[DFT-r2SCAN] Zn4Ca2B4ON (Cmmm, #65): formation energy from the elements = -0.5 eV/atom